First-principles data

Q: What does HSE06 hybrid DFT give for a neutral strontium vacancy (VSr) in Sr$_{2}$Pd$_{6}$BSi (C2/m) (30-atom cell, chemical potentials of the pure elements) (remark: doubtful: it includes the strain energy of another functional's geometry)?
A: The E$_{form}$ is 3.49 eV.

Task: estimate the OFR2 result for a neutral silver vacancy (VAg) (14-fold site) in Sc$_{4}$ZrAg$_{3}$ (P4/mmm) (32-atom cell, chemical potentials of the pure elements) (remark: doubtful: it includes the strain energy of another functional's geometry).
Answer: E$_{form}$ 1.50 eV

Q: What does DFT-LDA give for a neutral Mo vacancy (site 4 of 4) in Mo4SSe6Te (Pm) (24-atom cell, from the pure elements) (remark: doubtful: it includes the strain energy of another functional's geometry)?
A: The E$_{form}$ is 5.07 eV.

Q: What does optPBE-vdW give for neutral antisite indium on the palladium sublattice (InPd) (site 4 of 5) in Pd$_{14}$InSb (P4/mmm) (32-atom cell, chemical potentials of the pure elements) (remark: doubtful: it includes the strain energy of another functional's geometry)?
A: The E$_{form}$ is -1.53 eV.

Task: estimate the PET-OMat-S+D3(BJ) (machine-learned potential) result for a neutral selenium vacancy (VSe) (site 2 of 6) in ordered SnS$_{0.8}$Se$_{1.2}$ (P3m1) (45-atom cell, chemical potentials of the pure elements).
Answer: E$_{form}$ 1.32 eV

Task: estimate the DFT (PBEsol) result for a neutral Bi interstitial in AgCuBiO4 (Imma) (28-atom cell, from the pure elements) (remark: doubtful).
Answer: E$_{form}$ -2.15 eV

Q: What does r2SCAN+SOC give for a neutral titanium vacancy (VTi) (site 3 of 3) in Ti$_{5}$Ru$_{6}$Sb (Immm) (24-atom cell, chemical potentials of the pure elements) (remark: doubtful: it includes the strain energy of another functional's geometry)?
A: The E$_{form}$ is 3.87 eV.

Task: estimate the PET-OMAD-S (machine-learned potential) result for a neutral silicon vacancy (VSi) (4-fold site) in Ca$_{2}$Pt$_{4}$GaSi$_{3}$ (P$\bar{4}$m2) (40-atom cell, chemical potentials of the pure elements).
Answer: E$_{form}$ 1.74 eV

Task: estimate the HSE06 hybrid DFT result for neutral antisite sulfur on the carbon sublattice (SC) in MgSc$_{4}$C$_{2}$S (P$\bar{6}$m2) (32-atom cell, chemical potentials of the pure elements) (remark: doubtful: it includes the strain energy of another functional's geometry).
Answer: E$_{form}$ -2.15 eV

Task: estimate the r2SCAN meta-GGA result for a neutral Fe vacancy (next to 8 Fe, 2 Ni and 2 Pt) in Fe9PtPdNi (Pm) (24-atom cell, from the pure elements) (remark: doubtful: it includes the strain energy of another functional's geometry).
Answer: E$_{form}$ 1.16 eV

Task: estimate the r2SCAN meta-GGA result for a neutral Ta vacancy (site 2 of 2) in Ta4VN5 (P-6m2) (40-atom cell, from the pure elements).
Answer: E$_{form}$ 3.77 eV

Task: estimate the r2SCAN+D3(BJ) result for a neutral Ti-on-Ir antisite in TiIr2In (P4/mmm) (32-atom cell, from the pure elements).
Answer: E$_{form}$ 0.98 eV

Q: What does MS-B86bl give for neutral antisite selenium on the tungsten sublattice (SeW) in TaWS$_{2}$Se$_{2}$ (P3m1) (24-atom cell, chemical potentials of the pure elements) (remark: doubtful: it includes the strain energy of another functional's geometry)?
A: The E$_{form}$ is 5.05 eV.

Task: estimate the MACE-MPA-0 (machine-learned potential) result for a neutral rubidium vacancy (VRb) in RbTbS$_{2}$ (R$\bar{3}$m) (28-atom cell, chemical potentials of the pure elements).
Answer: E$_{form}$ 2.38 eV

Q: What does DFT-LDA give for a neutral Mg vacancy in Mg2Sc6C (Fm-3m) (36-atom cell, from the pure elements) (remark: doubtful: it includes the strain energy of another functional's geometry)?
A: The E$_{form}$ is 2.38 eV.

Task: estimate the r2SCAN meta-GGA result for a neutral manganese vacancy (VMn) (site 2 of 5) in Mn$_{14}$FeCo (P4/mmm) (32-atom cell, chemical potentials of the pure elements) (remark: doubtful: two programs disagree under PBEsol).
Answer: E$_{form}$ 0.82 eV

Q: What does r2SCAN meta-GGA give for a neutral Se vacancy (next to 3 Bi) in BiGaSe3 (P-1) (30-atom cell, from the pure elements) (remark: doubtful: it includes the strain energy of another functional's geometry)?
A: The E$_{form}$ is 1.36 eV.

Task: estimate the mBEEF result for a neutral silicon vacancy (VSi) (site 2 of 5) in SnSi$_{5}$C$_{4}$Ge$_{2}$ (Pm) (24-atom cell, chemical potentials of the pure elements) (remark: doubtful: it includes the strain energy of another functional's geometry).
Answer: E$_{form}$ 0.06 eV

Task: estimate the PET-MAD-S 1.6 (machine-learned potential) result for neutral antisite silicon on the copper sublattice (SiCu) (site 1 of 3) in Sr$_{2}$NiCu$_{3}$Si$_{2}$ (P3m1) (32-atom cell, chemical potentials of the pure elements).
Answer: E$_{form}$ 0.05 eV

Q: What does HSE06 hybrid DFT give for a neutral La vacancy in LaPdGaN (P4/nmm) (32-atom cell, from the pure elements) (remark: doubtful: it includes the strain energy of another functional's geometry)?
A: The E$_{form}$ is 4.27 eV.

Q: What does DFT (PBEsol) give for a neutral vanadium vacancy (Vac$_\text{V}$) (site 1 of 4) in TiTa$_{3}$V$_{8}$ (P3m1) (36-atom cell, chemical potentials of the pure elements)?
A: The E$_{form}$ is 2.58 eV.

Q: What does HSE06 hybrid DFT give for neutral antisite aluminum on the scandium sublattice (AlSc) (site 3 of 3) in Sc$_{3}$InAl$_{2}$N$_{6}$ (Cm) (36-atom cell, chemical potentials of the pure elements) (remark: doubtful: it includes the strain energy of another functional's geometry)?
A: The E$_{form}$ is 2.08 eV.

Q: What does SevenNet-l3i5+D3(BJ) (machine-learned potential) give for a neutral Si vacancy in Cs2SiH6 (P-3m1) (54-atom cell, from the pure elements)?
A: The E$_{form}$ is 2.10 eV.

Q: What does rVV10 give for a neutral Se interstitial in Hf3ZrSe6Te2 (P2/m) (24-atom cell, from the pure elements)?
A: The E$_{form}$ is 1.71 eV.

Task: estimate the r2SCAN+rVV10 result for a neutral titanium vacancy (VTi) in CaPbTi$_{2}$O$_{6}$ (Amm2) (30-atom cell, chemical potentials of the pure elements).
Answer: E$_{form}$ 13.73 eV

Q: What does HSE06 hybrid DFT give for neutral antisite zinc on the tellurium sublattice (ZnTe) (site 1 of 2) in BeZnTe$_{2}$ (Pmc2$_{1}$) (32-atom cell, chemical potentials of the pure elements)?
A: The E$_{form}$ is 4.31 eV.

Task: estimate the r2SCAN meta-GGA result for a neutral copper vacancy (VCu) in Sr$_{2}$CuF$_{6}$ (Cmce) (36-atom cell, chemical potentials of the pure elements) (remark: doubtful: it includes the strain energy of another functional's geometry).
Answer: E$_{form}$ 4.14 eV

Q: What does mBEEF give for neutral antisite mercury on the aluminum sublattice (HgAl) in KHg$_{2}$AlS$_{4}$ (I222) (32-atom cell, chemical potentials of the pure elements) (remark: doubtful: it includes the strain energy of another functional's geometry)?
A: The E$_{form}$ is 4.70 eV.

Q: What does DFT (PBEsol) give for a neutral As vacancy (site 3 of 3) in In8PAs3Sb4 (Pm) (32-atom cell, from the pure elements)?
A: The E$_{form}$ is 2.09 eV.

Task: estimate the OFR2 result for neutral antisite strontium on the gold sublattice (SrAu) in Sr$_{2}$Pt$_{3}$AuAs$_{4}$ (P$\bar{4}$m2) (40-atom cell, chemical potentials of the pure elements) (remark: doubtful: it includes the strain energy of another functional's geometry).
Answer: E$_{form}$ -0.55 eV

Q: What does optPBE-vdW give for neutral antisite copper on the lanthanum sublattice (CuLa) in Ca$_{2}$LaCu (P4mm) (32-atom cell, chemical potentials of the pure elements) (remark: doubtful: it includes the strain energy of another functional's geometry)?
A: The E$_{form}$ is 0.61 eV.

Q: What does OFR2 give for a neutral Li interstitial in SnSi5 (Cmc21) (36-atom cell, Sn-rich) (remark: doubtful: it includes the strain energy of another functional's geometry)?
A: The E$_{form}$ is -0.15 eV.